Calculated properties

Within rev-vdW-DF2//r²SCAN+rVV10, the etch step *Zr + *NH2 + HCl(g) → *Zr-Cl + NH3(g) (HCl turning NH2 into NH3; once the site has reacted with 2 HCl) on ZrN(100) at zero adsorbate coverage (1.36 nm² cell) (remark: not checked against measurements; other bonds change too) is found to have a ΔE_rxn (separated reactants → separated products, most favourable site found) of -1.05 eV.